Task: estimate the derived from HSE06, and from the study of self-trapping (r²SCAN, with the carrier's self-interaction removed), with any spin-orbit correction result for La₃SbO₇ in Cmcm.
Answer: calculated bandgap with any SOC correction, minus the depth of the hole polaron level 2.56 eV

Q: What does r²SCAN+rVV10 give for MgS₂O₇ in P1̄?
A: The mean atomic volume is 13.1 Å3/atom.

Q: What does DFT-r2SCAN give for ZrNb3C in Pnma?
A: The ΔEf is -0.15 eV per atom.

Task: estimate the DFT-r2SCAN result for AlCuOSe in P2₁/c.
Answer: shear modulus of elasticity 24 GPa and Young's modulus E 62 GPa

Q: What does DFT-r2SCAN give for a (111) slab of YLaO₃ in Ibca?
A: The E_surf is 0.84 J m⁻².

Q: What does DFT-r2SCAN give for a (112̄0) slab of Zn₃Co₂Hf₃ in P6̄2m?
A: The E_surf is 1.93 J m⁻².

Task: estimate the the study of a defect (r²SCAN, against HSE06's band edges) result for an Ag interstitial defect (Agᵢ) in TiGa₄O₈ in C2/m.
Answer: defect formation energy (DFE) with EF at the center of the band gap, under defect-favoring growth conditions 0.35 eV and interstitial formation energy at mid-gap (elemental reference) 0.35 eV

Q: What does the study of doping limits (r²SCAN, against HSE06's band edges) give for NbPr₂NaO₆ in P2₁/c?
A: The EF − EV at the p-type doping limit is 1.72 eV and the n-type doping limit below the CBM is 0.73 eV.